Compound	Space group	System	Theory	Remark	Result
pyrite-type NiAs2	Pa-3	(001) surface, 5.8 Å film	GGA-PBE	doubtful	density of states within about 0.2 eV of the Fermi energy 0.218 states/eV per atom
InSn	C2/m	(010)-oriented surface, 10.1-Å-thick slab	GGA-PBEsol	-	density of states within about 0.2 eV of the Fermi energy 0.524 states/eV per atom
AgCu$_{2}$Sn	P$\bar{6}$m2	(11$\bar{2}$0)-oriented surface, 6.1-Å-thick slab	DFT-LDA	doubtful: the cells may differ in a second way, such as a distortion that only some of them made, so their differences needn't come from the stated change	density of states within about 0.2 eV of the Fermi energy 0.463 states/eV per atom
Ag	-	thin film exposing the (0001) face, ca. 14 Å thick, outermost silver exchanged for indium	GGA-PBE	-	density of states within about 0.2 eV of the Fermi energy 0.330 states/eV per atom
Ti$_{3}$CN$_{2}$	Immm	(001)-oriented surface, 9.0-Å-thick slab	WC	-	density of states within about 0.2 eV of the Fermi energy 0.470 states/eV per atom
Al	-	(001)-oriented surface, 8.0-Å-thick slab	GGA-PBEsol	doubtful	density of states within about 0.2 eV of the Fermi energy 0.461 states/eV per atom
MnCuZn$_{2}$	P4/mmm	(110)-oriented surface, 5.8-Å-thick slab	GGA-PBE	-	density of states within about 0.2 eV of the Fermi energy 0.625 states/eV per atom; spin polarization near E$_{F}$ -25.72 %; maximum local spin moment 3.422 Bohr magnetons
CdI2-type FeBr$_{2}$	-	2D form, N = 5 layers	r2SCAN meta-GGA	-	density of states within about 0.2 eV of the Fermi energy 0.816 states/eV per atom; spin polarization near E$_{F}$ -100 %; maximum local spin moment 3.577 Bohr magnetons
PdAu	-	(11-20) film, about 8 Å thick ({110} on the underlying cubic axes), with Pt for the outermost Pd	GGA-PBEsol	-	density of states within about 0.2 eV of the Fermi energy 1.089 states/eV per atom
Ti2InC	P63/mmc	(11-20) surface, 7.8 Å film	GGA-PBE	-	density of states within about 0.2 eV of the Fermi energy 0.837 states/eV per atom
CoNiAl$_{2}$	P2$_{1}$	(001)-oriented surface, 4.6-Å-thick slab	r2SCAN meta-GGA	-	density of states within about 0.2 eV of the Fermi energy 0.824 states/eV per atom
hcp Li	-	(0001)-oriented surface, 5.0-Å-thick slab	r2SCAN meta-GGA	-	density of states within about 0.2 eV of the Fermi energy 0.492 states/eV per atom
MnP-type WP	Pnma	(100)-oriented surface, 11.4-Å-thick slab	GGA-PBEsol	-	density of states within about 0.2 eV of the Fermi energy 0.460 states/eV per atom
Co3Si	P63/mmc	(0001) surface, 3.9 Å film	optB88-vdW	-	density of states within about 0.2 eV of the Fermi energy 2.243 states/eV per atom
YSn$_{3}$	Pm$\bar{3}$m	-	PBEsol+SOC	doubtful: the k-mesh, or the interpolation on it, may be too coarse	density of states within about 0.2 eV of the Fermi energy 0.488 states/eV per atom
CoAl	R$\bar{3}$m	(10$\bar{1}$0)-oriented surface, 4.6-Å-thick slab	revPBE	-	density of states within about 0.2 eV of the Fermi energy 0.683 states/eV per atom; spin polarization near E$_{F}$ -22.55 %; maximum local spin moment 1.445 Bohr magnetons